Ti₈C₃N₄ in P4₃32, No. 212
functional: phonons alone in PBEsol, at 300 K
mean free path of electrons at 300 K: 4.8 nm